First-principles data

Within HSE06 ΔSCF on r2SCAN geometries, the metal atom (of those within 4 Å) whose 1s level changes most at an O vacancy (charge +2) in amorphous InGaZnO₄ with a low mass density of 5.24 g cm⁻³ (remark: not checked against measurements; a learned potential made the glass; without the cell's charged background, about 0.2 eV higher per unit of positive charge; some sites aren't minima in HSE06; most sites include a lasting rearrangement of the glass) is found to have an avg. ΔBE(Zn 2p) (20 Zn sites, vs. mean Zn BE of the defect-free film) of 0.62 eV, a lowest shift in Zn 2p core-electron binding energy (ΔCEBE) among 20 zinc sites, measured from the zinc mean in the defect-free film of -0.80 eV, a Zn 2p core-level shift (CLS) from the mean Zn 2p BE of the defect-free film, maximum across the 20 sites that are Zn of 1.35 eV, a mean Zn 2p core-level binding-energy shift over the 11 sites bonded to 3 O (relative to the Zn mean in the defect-free film) of 0.84 eV and a mean Zn 2p core-level binding-energy shift over the 9 sites bonded to 4 O (relative to the Zn mean in the defect-free film) of 0.35 eV.
Within LAK ΔSCF on r2SCAN geometries, a Zn atom (with a share of the trapped electrons; neighbours O at 1.90, 1.94 and 1.99 Å; nearest metal In at 2.66 Å; 2.36 Å from the defect) at interstitial H (charge -1; as a hydroxyl; nearest metals Zn at 2.4 Å, Zn at 2.4 Å, In at 2.5 Å, In at 2.6 Å and Zn at 3.4 Å) in amorphous ternary oxide containing indium and zinc in a mole ratio of 1 to 3 (remark: not checked against measurements; a learned potential made the glass; it may ionize in a larger cell; metals trap two of the electrons, and in HSE06 such forms are almost never as stable as charge +1; without the cell's charged background, about 0.2 eV higher per unit of positive charge) is found to have a Zn 2p core-level binding energy shift relative to the Zn average in the defect-free film of -0.54 eV.